Calculated properties

Pt6Ca3B2Si (C2/m) was studied in PBEsol, where its DOS within ~0.4 eV of EF equals 0.338 states/eV per atom.
Within HSE06, Co substituting for Mg in Mg6Si2N (Fm-3m) (1 in 48) is found to have a DOS within ~0.4 eV of EF of 0.308 states/eV per atom, a spin polarisation in the vicinity of the Fermi level of -0.82 %, a net μ_spin per cell of 1.955 Bohr magnetons and a maximum atom-resolved spin moment of 1.852 Bohr magnetons.